First-principles data

PH3/a-SiO2 (dried surface, strained exposed Si, 1.4 free OH nm⁻²), coverage 0.69 per nm², intact | r²SCAN+rVV10 (remark: one small patch, and a learned potential made the glass; the surface is metastable, as it has a lower form) | substrate deformation energy E_def,sub 0.73 eV | E(adsorbate in adsorbed geometry) − E(relaxed free adsorbate) 0.14 eV | interaction energy between the deformed adsorbate and the deformed surface -1.52 eV | nonlocal vdW term of the adsorption energy -0.14 eV | zero-point energy change upon adsorption (ΔZPE) 0.10 eV | highest normal-mode wavenumber of the adsorbate in the harmonic approximation 2508 cm^-1